- tantalum impurity at a Σ13 (431)/[-111] symmetric tilt grain boundary in face-centered cubic copper, 1.02 solute atoms per nm²: RPBE (remark: the same calculation in r2SCAN missed its lab check) segregation energy at the most favorable segregation site, referenced to the lowest-energy bulk Cu site (negative means segregation is favorable) -0.57 eV